When ZrPt7 [#139] is calculated with DFT-PBEsol, the E_f is -0.54 eV/atom.
We ran WC on CuInSiTe4 [#82] (remark: doubtful: it includes the strain energy of another functional's geometry) and found that its E_f is -0.12 eV/atom.
When TaCoIr [#47] is calculated with DFT-r2SCAN, the E_f is -0.40 eV/atom.
We ran DFT-r2SCAN on CsPbBr3 (caesium lead bromide) [#140] (remark: doubtful: it includes the strain energy of another functional's geometry) and found that its E_f is -1.62 eV/atom.